{"compound": "a Si dangling bond (backed by three O) near the interface of SiO2 on the polar faces of 4H-SiC", "system": "4.6 Å into the amorphous SiO2 from interface 1, the Si face, (0001), of 4H-SiC against SiO2, total charge 0, reaction: Si-Cl + H2O → Si-OH + HCl", "method": "RPBE", "remark": "one path at one site in one model; an end point may not be fully relaxed; a higher saddle may be missing; not checked against measurements", "ETS − EIS [eV]": 1.10}
{"compound": "hexagonal tungsten monocarbide", "space_group": "P-6m2, hexagonal", "system": "O bound to the W vacancy, O next to 5 W and 1 C, host C displaced off the lattice sites", "method": "RPBE on rescaled r2SCAN geometries", "remark": "not checked against measurements", "interstitial O–vacancy binding energy without zero-point correction (positive = attractive) [eV]": 4.03, "O–vacancy binding energy (relative to interstitial O, positive for attraction, with r2SCAN ZPE correction) [eV]": 4.08}
{"compound": "organosilicate glass (SiCOH) with two methyl groups to three Si (modelled as Si27C18O45H54)", "system": "reaction Si-O + HF → Si-F + H-O of one molecule with one Si-O bond, at one 1.63 Å bond picked for a low transition state, with the attacked Si bonded to 3 O and 1 C, and the leaving O to 2 Si at an angle of 134° to the bond, in the product", "method": "r2SCAN+rVV10", "remark": "the glass is a bond-switching model", "q_Bader(attacked Si) [e]": 3.15, "Bader charge on the leaving O atom [e]": -1.46, "AIM charge on the fluorine atom from the reactant molecule [e]": -0.86, "Bader charge q(H) of the transferred atom [e]": 0.65}
{"compound": "cluster of 6 Pt atoms on the clean β-Mo2N(001) surface", "system": "lowest form found, unreacted with the surface", "method": "r2SCAN+rVV10", "remark": "this method missed its lab check; the slab's magnetism may be an artefact", "energy gain per atom on clustering of isolated adatoms (positive if clustering is favorable) [eV]": 0.02, "reaction energy for cluster(N) → cluster(N−1) + isolated adatom, all adsorbed [eV]": -0.01, "formation energy per atom with respect to bulk metal [eV]": -0.04, "cohesive energy per atom of the adsorbed cluster, including its bonding to the surface, vs. free atoms (positive = bound) [eV]": 6.15}